Calculated properties

Rb2Zn5Sb4 (space group Cmcm) (at the r2SCAN equilibrium geometry, lattice constants ordered b < a < c) was studied in r2SCAN with spin–orbit coupling (remark: without dispersion, so weakly bound layers or chains may lie too far apart; its Fermi surface is small, so slight doping could change this greatly; it has a gap, or nearly one, in some functional, so may be no metal), where its ballistic conductance per unit area across the (111) plane equals 0.0198 ×10¹⁵ S/m².
The etch step (*Ge)2(*GeCl)SiCl + HCl(g) → (*Ge)2SiCl2 + *GeHCl (HCl breaking the Si-Ge dimer bond; Ge in place of three of the site's Si neighbours) on Si(100)-(2×1):Cl with one Cl on each dimer atom (simulation cell with a 1.18 nm² cross-section parallel to the surface) was studied in r2SCAN+rVV10 (remark: this method missed its lab check on barriers), where its intrinsic barrier from the adsorbed state equals 1.72 eV, its ETS − E_separated reactants equals 1.54 eV and its backward reaction barrier equals 1.48 eV.